With HSE06, we obtain for a (100)-oriented V2Ta3C5 surface (space group No. 12) (13.3 Å thick film) a density of states N(E) averaged over approximately E_F ± 0.2 eV of 0.234 states/eV per atom. Calculations on a (010)-oriented ordered In0.6Ga0.4Te surface (space group No. 12) (8.5 Å thick film) with LDA yield a density of states N(E) averaged over approximately E_F ± 0.2 eV of 0.360 states/eV per atom. With HSE12s, we obtain for a (100)-oriented ZnCoIr2 surface (space group No. 119) (5.5 Å thick film) a density of states N(E) averaged over approximately E_F ± 0.2 eV of 0.309 states/eV per atom, a DOS spin polarization near E_F of -29.13 % and a max. atomic spin moment m_s of 2.643 Bohr magnetons. With vdW-DF2, we obtain for a (110)-oriented Al2NiPtCo2 surface (space group No. 99) (7.9 Å thick film) a density of states N(E) averaged over approximately E_F ± 0.2 eV of 0.842 states/eV per atom, a DOS spin polarization near E_F of -22.97 % and a max. atomic spin moment m_s of 1.366 Bohr magnetons. Calculations on the (110) surface of AgCu3 (space group P4/mmm) (5.7 Å film) with HSE12 yield a density of states N(E) averaged over approximately E_F ± 0.2 eV of 0.257 states/eV per atom. Calculations on a (10-10) film of Al3Ga2IrSc3 (≈12-Å-thick layer, indices in the ordered crystal's lattice basis) with BEEF-vdW yield a density of states N(E) averaged over approximately E_F ± 0.2 eV of 0.682 states/eV per atom. With r2SCAN+SOC, we obtain for a (0001)-oriented WNb3 surface (space group No. 166) (3.7 Å thick film) a density of states N(E) averaged over approximately E_F ± 0.2 eV of 1.020 states/eV per atom. With r2SCAN+D3(BJ), we obtain for a (10-11)-oriented Ti2N surface (space group No. 162) (12.9 Å thick film) a density of states N(E) averaged over approximately E_F ± 0.2 eV of 0.804 states/eV per atom. Calculations on a (010)-oriented Al6Cu2AgNi surface (space group No. 8) (8.2 Å thick film) with PBEsol yield a density of states N(E) averaged over approximately E_F ± 0.2 eV of 0.280 states/eV per atom. With LDA, we obtain for a (110)-oriented Pd2RuHf3 surface (space group No. 123) (9.0 Å thick film) a density of states N(E) averaged over approximately E_F ± 0.2 eV of 0.752 states/eV per atom. With rev-vdW-DF2, we obtain for the (110) surface of Zr2TiNbN4 (space group P4mm) (11.1 Å film) a density of states N(E) averaged over approximately E_F ± 0.2 eV of 0.378 states/eV per atom. Calculations on the (110) surface of Ca2LaCu (space group P4mm) (10.2 Å film) with LDA yield a density of states N(E) averaged over approximately E_F ± 0.2 eV of 1.267 states/eV per atom. With HSE06, we obtain for the (10-10) surface of BaRh2Sb (space group R-3m) (7.8 Å film) (remark: doubtful: the average over energy may be far from the value at the Fermi level itself, and can even change the other way) a density of states N(E) averaged over approximately E_F ± 0.2 eV of 0.358 states/eV per atom. With r2SCAN-L, we obtain for a (001)-oriented MoZrGe surface (space group No. 62) (16.6 Å thick film) a density of states N(E) averaged over approximately E_F ± 0.2 eV of 0.579 states/eV per atom. Calculations on a (10-11)-oriented Al2ZnLa4 surface (space group No. 166) (4.5 Å thick film) with mBEEF yield a density of states N(E) averaged over approximately E_F ± 0.2 eV of 1.382 states/eV per atom. Calculations on a (110)-oriented Mo4W5 surface (space group No. 139) (13.3 Å thick film) with r2SCAN yield a density of states N(E) averaged over approximately E_F ± 0.2 eV of 0.613 states/eV per atom.